Simulation summary

According to DFT-r2SCAN, monoclinic CLi4O6V (C2, #5) has a density of 2.671 g/cm³, a mean distance to the nearest neighbour of 1.660 Å, a lattice constant a of 9.587 Å, a lattice constant b of 5.338 Å, a lattice constant c of 5.535 Å and a β of the conventional cell of 125.0 °.
At the rev-vdW-DF2 level, monoclinic B8FeMn (P2/m, #10) (+2.25% shear strain between [100] and [010]) shows a magnetic moment of 0.05 μB per atom.
At the DFT-PBE level, rhombohedral O3SnZn (R32, #155) (-3.6% biaxial strain in the (0001) plane, other dimensions held) shows an electron effective mass of 0.20 electron masses.
According to DFT-PBE, tetragonal AlLu2O6Sc (P4/mmm, #123) has a theoretical smallest direct gap of 2.680 eV.